Computed values

thermal ALD of TiN on N/Ti-terminated TiN(100) using TiCl4 and then NH3, doses: 10 Pa for 2 s then 100 Pa for 10 s, with 5 s purges by a mean-field microkinetic model on RPBE//rev-vdW-DF2 (worse than guessing on published processes) (remark: this model missed its lab check; the model lacks some of a nitride's states, so a lack of growth may be false; no growth of TiN; that may be false, as this functional puts deposition too far uphill) → net N growth per cycle (100 °C) 0.00 atoms/nm², net Ti growth per cycle (100 °C) 0.00 atoms/nm², net N growth per cycle (200 °C) 0.00 atoms/nm², net Ti growth per cycle (200 °C) 0.00 atoms/nm², net N growth per cycle (300 °C) 0.00 atoms/nm², net Ti growth per cycle (300 °C) 0.00 atoms/nm²